First-principles data

formula  case  method  remark  result
hydrogen interstitial close to the amorphous Al2O3/amorphous SiO2 interface  4.7 Å from interface 1 in a-SiO2, bonded to 1 O for q = +1 and to 1 Si for q = -1, EF at the VBM of a-Al2O3, relative to H2 molecules  hybrid DFT (HSE06)  one site in one model; the H stays a proton, with its electrons on the stack's own atoms; not converged with the cell's size; not checked against measurements  formation energy for a defect charge of 0 1.69 eV
Cu(dmap) adsorbed on Al/Cu-terminated η2-CuAl(001) (axes b < c < a)  dmap: 1-dimethylamino-2-propoxide  r2SCAN+rVV10//rev-vdW-DF2  the same calculation in rev-vdW-DF2 missed its lab check  formation energy relative to Cu(s), CH4(g), H2O(g), NH3(g) and H2(g) 3.14 eV
an O vacancy near the interface of amorphous La2O3 on amorphous SiO2  3.3 Å into the amorphous SiO2 from interface 2, at a site bonded to 2 Si, Fermi level at the VBM of amorphous La2O3, against O2 molecules  HISS  one site in one model; a nearby site is lower; a lower state of another sort isn't counted; not checked against measurements  formation energy for a defect charge of +2 2.25 eV
interstitial O near the interface of amorphous HfO2 on amorphous Al2O3  4.4 Å into the amorphous HfO2 from interface 2, bonded to 1 Hf + 2 O at charge +2, bonded to 3 Hf at charge -2, Fermi level at the VBM of amorphous HfO2, against O2 molecules  hybrid DFT (HSE06)  one site in one model; not converged with the cell's size; not checked against measurements  formation energy for a defect charge of -1 2.80 eV; formation energy for a defect charge of -2 3.44 eV
SiH3SiH2SiH2 adsorbed on Si-terminated tetragonal MoSi2(112) precovered with 1.8 C6H6 per nm²  supercell area of 1.65 nm²  RPBE//rev-vdW-DF2  the same calculation in rev-vdW-DF2 missed its lab check on clean surfaces; an adsorbed state may be short-lived  formation energy (reference species: SiH4(g), H2(g)) 0.21 eV
C(ads) on Rh(100)  -  RPBE//rev-vdW-DF2  the same calculation in rev-vdW-DF2 missed its lab check  formation energy (reference species: CH4(g), H2(g)) 1.02 eV
SiHCl2 adsorption on CoSi(100) terminated by both Co and Si, bearing 1.9 preadsorbed ethylcyclopentadienyl ligands per nm²  supercell area of 1.56 nm²  RPBE//rev-vdW-DF2  the same calculation in rev-vdW-DF2 missed its lab check on clean surfaces  formation energy w.r.t. HCl(g) + SiH4(g) + H2(g) -1.91 eV
an Al vacancy near the interface of pseudomorphic Al0.25Ga0.75N on GaN(0001)  1.0 Å into the Al0.25Ga0.75N from interface 2, the N face, (000-1), of GaN against Al0.25Ga0.75N, at a site bonded to 4 N, Fermi level at the VBM of GaN, against fcc Al  hybrid DFT (HSE06)  one site in one model; the defect moves or rebonds away from this site; a hybrid's energy for a metal is a doubtful reference; not checked against measurements  formation energy for a defect charge of +4 7.14 eV; formation energy for a defect charge of +3 7.17 eV; formation energy for a defect charge of +2 8.10 eV
O vacancy near the (1-100)-oriented 4H-SiC/SiO2 interface  4.4 Å into the amorphous SiO2 from interface 1, at a site bonded to 2 Si, Fermi level at the VBM of 4H-SiC, against O2 molecules  DFT (r2SCAN)  one site in one model; not checked against measurements  formation energy for a defect charge of +2 4.83 eV; formation energy for a defect charge of +1 5.48 eV; formation energy for a defect charge of 0 5.16 eV
Ga vacancy near the SiO2 interface on both polar faces of Al0.25Ga0.75N  5.8 Å into the Al0.25Ga0.75N from interface 1, the metal face, (0001), of Al0.25Ga0.75N against SiO2, at a site bonded to 4 N, Fermi level at the VBM of Al0.25Ga0.75N, against α-Ga  hybrid DFT (HSE06)  one site in one model; a broken-symmetry spin state; a hybrid's energy for a metal is a doubtful reference; not checked against measurements  formation energy for a defect charge of +1 6.88 eV
cyclo[CCHCHCHCHCH] adsorbed on Si-terminated tetragonal WSi2(112) precovered with 14.5 Si per nm²  1.24 nm² cell  rev-vdW-DF2  this method missed its lab check on clean surfaces; the surface itself rearranges; the layer rearranges into a lower form than its reference; the search may have missed a lower arrangement of the layer  formation energy (reference species: CH4(g), H2(g)) 5.56 eV; shift in adsorption energy vs. the clean surface (positive if weaker) -0.08 eV
adsorbed Al(N(CH3)2)F on RuAl(110) with mixed Al/Ru termination  -  optB88-vdW//rev-vdW-DF2  the same calculation in rev-vdW-DF2 missed its lab check  formation energy relative to Al(s), CH4(g), NH3(g), HF(g) and H2(g) -2.04 eV